Cr4Zn2CN (P-3m1) by BLYP => density of states within about 0.2 eV of the Fermi level 0.793 states/eV per atom
calcium lanthanum selenide (CaLaSe2) (P4/mmm), +1.5% biaxial strain in the (001) plane, other dimensions held by PET-MAD-S 1.6 (machine-learned potential) => energy relative to the unstrained cell 6.432 meV/atom, mean in-plane stress, positive in tension 2.398 GPa
Zr4TiC2Se (P-6m2) by r²SCAN => bulk modulus 135 GPa
ZrNbCN (Pmma), +1% biaxial strain in the (001) plane, other dimensions held by r²SCAN => reflectance at 589 nm 40.01 %, refractive index at 589 nm 2.351, extinction coefficient at 589 nm 2.108, refractive index at 193 nm 2.247, extinction coefficient at 193 nm 2.317
C5H5ClIAs (P21/m) by rVV10 (remark: without LO-TO splitting) => highest zone-center phonon frequency 3101 cm⁻¹
C3H6N10O3 (P1), at 4 GPa by r2SCAN+D3(BJ) => hole mass (harmonic mean over directions) 1.761 m_e
Rh-Ir compound Rh3Ir5 (I-4m2) by DFT-LDA => density of states within about 0.2 eV of the Fermi level 1.064 states/eV per atom
RuPdGe2Si2 (R-3m) by HSE (remark: doubtful: it includes the strain energy of another functional's geometry) => formation energy -0.2 eV per atom
scandium platinum aluminum germanide (ScPtAlGe) (Cmcm) by r²SCAN (remark: doubtful: it relaxed to a cell whose proportions differ from the given one's by over 8%) => volume 18 Å³ per atom
TaGeW2Si2 (Amm2), at 20 GPa by TM => density of states within about 0.2 eV of the Fermi level 0.535 states/eV per atom
Ca-Li-Bi compound CaLiBi (P4/nmm) by GGA-PBEsol (remark: without LO-TO splitting) => highest zone-center phonon frequency 356 cm⁻¹
BaGa2Te4 (Cccm) by r²SCAN => mean electron effective mass 0.27 electron masses